Simulation summary

diamond-cubic Ge (Fd-3m), S on Ge's site next to interstitial O, at the measured lattice, charge +2
functional: r2SCAN meta-GGA
Q_Ge (Bader, single atom at r = 1.6 Å from the defect centre): 0.82 e
avg. Bader charge (2 Ge sites, 2.8 Å from defect center): 0.22 e
Q_Ge (Bader, single atom at r = 3.2 Å from the defect centre): 0.55 e
Q_Ge (Bader, single atom at r = 3.5 Å from the defect centre): -0.01 e
mean Bader charge on the 3 Ge atoms in the lower-valued of 2 groups at 3.6 Å from the defect centre: 0.01 e
net Bader charge of one germanium atom located 3.6 Å from the center of the defect, for the higher-valued of 2 kinds of site there: 0.24 e